Simulation summary

formula, system, functional, remark, C_Q (e²qQ/h) of ¹¹⁵In [MHz]
"InGaZnO4 (amorphous, quench rate = 270 K/ps)", "In atom (bonded to 6 O; to 5 O without the defect; 2.63 Å from the defect) at interstitial H (charge +1; as a hydroxyl; nearest metals Zn at 2.4 Å, Zn at 2.5 Å, Zn at 2.6 Å, Ga at 2.6 Å and In at 2.6 Å)", HSE06 on r²SCAN geometries, "such values missed their lab check, which had only other elements; a learned potential made the glass", -129